Simulation summary

[r2SCAN] Pd13Ga5 [C2/m, no. 12], (100)-oriented surface: E_surf = 1.56 J/m^2
[r2SCAN] B20 RuGe [P213], (221) surface (remark: may be polar): E_surf = 1.90 J/m^2
[r2SCAN] Fe7PdSe16 [R-3, no. 148], (01-12)-oriented surface: E_surf = 0.66 J/m^2
[r2SCAN] Ni5Ir4 [I4/mmm, no. 139], (101)-oriented surface: E_surf = 2.56 J/m^2
[r2SCAN+rVV10] FeRh5Ga4 [P4/mmm, no. 123], (001)-oriented surface: E_surf = 1.99 J/m^2
[r2SCAN] YMgZn [P-62m], (10-12) surface: E_surf = 1.23 J/m^2
[r2SCAN] Mn3Fe2 [R-3m, no. 166], (11-26)-oriented surface: E_surf = 1.83 J/m^2
[r2SCAN] fluorite-type PtSn2 [Fm-3m, no. 225], (111)-oriented surface: E_surf = 0.56 J/m^2
[r2SCAN] Sc5SiTe5 [Cm, no. 8], (11-2)-oriented surface: E_surf = 0.44 J/m^2
[r2SCAN] BiIn7Si8O28 [C2, no. 5], (100)-oriented surface: E_surf = 1.05 J/m^2
[r2SCAN] UNi4Zn [F-43m, no. 216], (110)-oriented surface: E_surf = 1.95 J/m^2
[r2SCAN+rVV10] Rb2SbBr5 [I4mm, no. 107], (301)-oriented surface: E_surf = 0.17 J/m^2
[r2SCAN] Ba4Pd [P2/m, no. 10], (101)-oriented surface: E_surf = 0.28 J/m^2
[r2SCAN] MnGe2Se4 [R-3m], (0001) surface: E_surf = 0.05 J/m^2
[r2SCAN] CuGePS [R3m], (0001) surface: E_surf = 0.54 J/m^2
[r2SCAN+rVV10] Sc3SbTe2 [R-3m], (01-15) surface: E_surf = 0.89 J/m^2
[r2SCAN+rVV10] BaZnGeSe4 [Ama2], (010) surface: E_surf = 0.52 J/m^2
[PBEsol] Hf2CuSi4 [Cmcm, no. 63], (111)-oriented surface: E_surf = 2.04 J/m^2
[r2SCAN] Nb6Si5 [Ibam], (001) surface: E_surf = 2.04 J/m^2
[r2SCAN] perovskite SrCeO3, (100)-oriented surface: E_surf = 0.96 J/m^2
[r2SCAN] Pd3Au13 [C2/m, no. 12], (311)-oriented surface: E_surf = 1.01 J/m^2
[r2SCAN] La7LuAg8O16 [P-1, no. 2], (-211)-oriented surface: E_surf = 0.58 J/m^2
[r2SCAN+rVV10] Cu2HgSnSe2S2 [C2], (110) surface: E_surf = 0.55 J/m^2
[r2SCAN] Cu2ZnSiSeS3 [Cm, no. 8], (221)-oriented surface: E_surf = 0.55 J/m^2
[r2SCAN+rVV10] Cs4Au [Cmmm, no. 65], (130)-oriented surface: E_surf = 0.13 J/m^2
[r2SCAN] AgBSe2 [I-42d], (110) surface: E_surf = 0.18 J/m^2
[r2SCAN+rVV10] delta-Sb2Te, (0001)-oriented surface: E_surf = 0.21 J/m^2
[PBEsol] Li2Cu3Ga [R-3m, no. 166], (02-21)-oriented surface: E_surf = 1.28 J/m^2
[r2SCAN+rVV10] InP, (110)-oriented surface: E_surf = 0.85 J/m^2 [experimental value: surface energy = 0.86 J/m² ((110) face, fracture surface energy)]
[r2SCAN] BaAu2Bi2 [P21/m], (11-2) surface: E_surf = 0.41 J/m^2
[r2SCAN] AgCdAlTe3 [I-42d, no. 122], (103)-oriented surface: E_surf = 0.31 J/m^2
[r2SCAN+rVV10] Ga2SeS2 [I41md, no. 109], (101)-oriented surface (remark: may be polar): E_surf = 0.70 J/m^2